ZrWN₂ in P3̄m1 | PW91 (remark: doubtful: it includes the strain energy of another functional's geometry) | formation energy: -1.01 eV/atom
ZrSeTe, atomically thin sheet | PBEsol (remark: doubtful: it includes the strain energy of another functional's geometry) | formation energy: -1.07 eV/atom
ZnHfO₃ in Cm | PBE | formation energy: -2.47 eV/atom
CuSbS₂ in Pnma | PBE+D3(BJ) | formation energy: -0.34 eV/atom; vs measured: formation enthalpy = -119 kJ/mol, or -0.308 eV/atom (298 K, EMF)
HfSnS₂Se₂ in P3m1 | PBE+D3(BJ) | formation energy: -0.97 eV/atom
half-Heusler LiMgBi | PBEsol | formation energy: -0.44 eV/atom
KGaF₄ in I4̄m2 | LDA | formation energy: -2.83 eV/atom
CdZn2Sc2O6 in R3m | PBEsol (remark: doubtful: it includes the strain energy of another functional's geometry) | formation energy: -2.30 eV/atom
TaNbVN3 in P-6m2, P-6m2 order with 0% unlike pairs | PET-OMat-S (machine-learned potential) | formation energy: -1.14 eV/atom
InGa₂As₃ in Cmc2₁ | SevenNet-l3i5 (machine-learned potential) | formation energy: -0.30 eV/atom
K₂RbBiI₆ in Fm3̄m | PBEsol | formation energy: -1.14 eV/atom
Li₂TaSbO₆ in P4/m | PBE | formation energy: -2.09 eV/atom
Re₂Si in I4/mmm | PBE (remark: doubtful: it includes the strain energy of another functional's geometry) | formation energy: -0.20 eV/atom
TaVO₄ in Cmmm | PBEsol | formation energy: -2.66 eV/atom
ErPt₂Si₂ in I4/mmm | MACE-MPA-0 (machine-learned potential) | formation energy: -1.01 eV/atom
Fe₂Sn in Cmmm | r²SCAN+rVV10 (remark: doubtful: it includes the strain energy of another functional's geometry) | formation energy: 0.45 eV/atom